First-principles data

According to r²SCAN, a neutral vacant silicon site in TiSiO₄ [F-43m] (relative to the pure elements, supercell of 24 atoms) has an energy of formation of 17.66 eV.
According to PET-OMat-S (machine-learned potential), the (001) surface of RbAgS3 [C2/c] (10.5 Å film) has a surface formation energy of 0.07 J m⁻².
At the HSE06 level, Ca2Zn3In [Cm] shows a calculated bandgap energy of 0.00 eV.
At the r²SCAN+SOC level, a neutral zirconium-on-hafnium antisite defect in HfZr₂N₃ [P-6m2] (relative to the pure elements, supercell of 48 atoms) (remark: doubtful: it includes the strain energy of another functional's geometry) shows an energy of formation of -0.07 eV.
According to PET-OMat-S (machine-learned potential), a neutral aluminum-on-nickel antisite defect (13-fold site) in RuPtNi₂Al₂ [P4mm] (relative to the pure elements, supercell of 24 atoms) has an energy of formation of -0.41 eV.
According to SG4, ordered Ba₃Si₀.₅Ge₀.₅O [I-42m] (remark: doubtful: the cell and its end members may not have kept one structure) has a Ba₃GeO–Ba₃SiO mixing energy (I4/mcm endmembers as reference) of 0.041 meV/atom.
At the PBEsol level, a neutral vacant barium site (site 2 of 2) in Ba₆Pt₂PdAu [R3] (relative to the pure elements, supercell of 30 atoms) shows an energy of formation of 2.28 eV.
According to r²SCAN, Rh₃NiGa₂ [P4/mmm] has an electronic density of states near the Fermi level (within about 0.2 eV) of 0.464 states/eV per atom, a spin polarization near the Fermi level of -60.07 % and a maximum atom-resolved spin moment of 1.088 μ_B.